Simulation summary

According to ωB97X-D3(BJ), gaseous MoF5(NHMe)⁺ (doublet, cation of: pentafluoro(methylamido)molybdenum) (remark: the ion is at best metastable) has a ZPVE of 1.789 eV.
According to transition-state theory on RPBE//r2SCAN+rVV10, the reaction GeH4(g) → GeH3* + H* (dissociative adsorption) at two top atoms that surface each other across a trough (bare Si and bare Si) on Si(110) with H termination away from the reaction site (1.25 nm² surface cell) (remark: r2SCAN+rVV10 missed its lab check on barriers; a barrierless path may exist; the saddle may be that of another motion) has a lg(r/s⁻¹) per free surface site, gas → TS, 1 Torr, 400 °C of 0.2, a lg(r/s⁻¹) per free surface site, gas → TS, 1 Torr, 600 °C of 0.8, a lg(r/s⁻¹) per free surface site, gas → TS, 1 Torr, 800 °C of 1.3 and a lg(r/s⁻¹) per free surface site, gas → TS, 1 Torr, 1000 °C of 1.6.
According to RPBE//r2SCAN+rVV10, the etch step (*N)2TiF2 + HF(g) → (*N)TiF3 + *NH (HF breaking the Ti-N back bond; once the site has reacted with 1 HF; Ti in place of the reacting Si atom; the site also has a dative bond to *NH2) on β-Si3N4(0001) with 6.0 NH2 and 6.0 NH per nm² (1.50 nm² cell) (remark: not checked against measurements; other bonds change too) has an energy change on forming the product from the separated reactants at the most favourable site identified of -1.41 eV.
According to transition-state theory on r2SCAN+rVV10, the reaction Hf-O + NH3 → Hf-NH2 + H-O of one molecule with one Hf-O bond in amorphous phase of HfO2 (at one 3.55 Å bond chosen for a low-lying TS, where the attacked Hf has 6 O neighbors and the leaving O has 3 Hf, at 85°, 95° and 126° to the bond) (remark: not checked against measurements; a learned potential made the glass; other bonds change too; may be several orders of magnitude too high; the search is unsure in glasses with a metal; the attacked bond doesn't fully break; no tunnelling or back reaction) has a log10 rate coefficient (s⁻¹, molecule already at the bond, 25 °C) of 8.7.
According to DLPNO-CCSD(T)/CBS//B3LYP-D4 plus ωB97M-V/SMD solvation, the aqueous cleavage of the Si-O bond of SiF3-OSiH3 (a cluster model of SiO2) by water (helped by HF) (3 further explicit waters, etchant at 1 mol/L, associative path) (remark: this method missed its lab check; in ωB97M-V/SMD it lies below a neighboring minimum, so is no barrier from that side) has a Gibbs free energy of TS3 (2 H transfers) relative to the separated reactants at 25 °C of 48.4 kJ/mol.
According to rev-vdW-DF2, the reaction SiHF* → SiF* + H* on Co/Si-terminated CoSi(100) (remark: not checked against measurements) has a reaction energy for separately adsorbed reactants and products of 0.19 eV.
According to ωB97M-V//ωB97X-D3(BJ), gaseous RuEt⁻ (triplet, anion of: ethylruthenium) (remark: spin-contaminated) has a quintet-state electronic energy with respect to the triplet state of 0.42 eV.
At the DFT (r2SCAN) level, magnesium solute at the Σ5 (210)[001] coincidence-site-lattice symmetric tilt boundary in bcc molybdenum (most stable site, solute coverage of 1 atom per 0.89 nm²) shows a smallest Mg-Mo spacing around the Mg solute of 2.87 angstrom, a q_Bader of the Mg solute of 1.56 e and a Voronoi volume of the Mg solute of 19.1 Å3.
At the a collision-limit estimate on PBE0-D3(BJ) level, the gas-phase reaction SiH2I2 → SiH2I + I (remark: not checked against measurements) shows an upper-bound log10 k(p→∞) at 200 °C, with k in s⁻¹ of -15.4, an upper-bound log10 k(p→∞) at 300 °C, with k in s⁻¹ of -9.8 and an upper-bound log10 k(p→∞) at 400 °C, with k in s⁻¹ of -5.8.
According to DFT (r2SCAN), silver at a substitutional site in diamond-cubic germanium (μ_tot(q = 0) = 1 μB, μ_tot(q = -1) = 2 μB) (remark: the spin is unsure; depends on the cell's size; such values missed their lab check) has a PL band width W(0 K) for electron capture by the 0 state of 0.05 eV.
According to hybrid DFT (HSE06), Ga on Si's site next to a vacancy of Si in zinc-blende SiGe (space group F-43m) (an ordered alloy, net spin 1 μB at charge -2 and 0 μB at charge -3) (remark: the same atoms are lower as another defect; the pair isn't bound at some charges) has a (2-/3-) level relative to the valence band maximum of 1.02 eV and a (2-/3-) level's depth below the conduction band minimum of 0.07 eV.
At the r2SCAN ΔSCF on r2SCAN+rVV10 geometries level, a surface N atom (bonded to H and Al, and to C of the adsorbate; accepting 2 H bonds from N, donating an H bond to N; level with the adsorbate-free surface's top heavy atom) beside reacted CF2 (turned into CHF2 (with H from the slab, on N)) on AlN(0001), with NH2 on three in four of the top Al atoms and NH3 on the rest (coverage 1.00 per nm²) (remark: its lab check passed, but had no case like this; the slab has an unscreened polarization field; other products may be lower) shows a final-state contribution to the N 1s core-level shift relative to the substrate peak of 0.93 eV.